Simulation summary

crystal; space group; system; observed; functional; remark; result
Co; Fm-3m; biaxially strained by -1.2% in the (001) plane; unstrained Co (fcc, Fm-3m): saturation moment per atom 1.8 μB; DFT-PBE; -; magnetic moment 1.67 μB per atom
Cd2SeS; P-4m2; +2% uniaxial strain along [100], other dimensions held; -; DFT-PBEsol; without LO-TO splitting; highest zone-center phonon 243 cm⁻¹
LiSbTe2; P-3m1; -3% uniaxial strain along [0001]; -; vdW-DF-cx; -; lowest optical phonon at the zone centre (negative if imaginary) 60.90 cm⁻¹
SbFeO3; R3m; uniaxially strained by +4.5% along [1-100]; -; PBE+U; -; calculated band gap 0.68 eV
TaNbO5; Pm; -; -; rSCAN; -; calculated smallest direct gap 2.751 eV
InGa3Se3S; P3m1; biaxially strained by -1% in the (0001) plane; -; r2SCAN+rVV10; -; electron effective mass 0.17 electron masses
La2Co2GaAs; Imm2; -; -; optB88-vdW; -; formation energy -0.59 eV per atom
CsInO2; P63/mmc; -; -; DFT-PBE; -; hole mass (harmonic mean over directions) 0.884 m_e